## Y4SbBi3 in P2/c
r2SCAN+D3(BJ)-ATM results
density of states within about 0.4 eV of the Fermi level: 0.121 states/eV per atom

## Nb2B3 in C2/c, Hf substituting for Nb (12-fold site), 1 in 20
HSE06 results
density of states within about 0.4 eV of the Fermi level: 0.239 states/eV per atom

## WPd4 in R-3m
HSE06 results
density of states within about 0.4 eV of the Fermi level: 0.801 states/eV per atom

## Sc2TiSnN in P4/mmm, In-on-Sc substitution, on 1 of 12 sublattice sites
PBEsol results
density of states within about 0.4 eV of the Fermi level: 0.819 states/eV per atom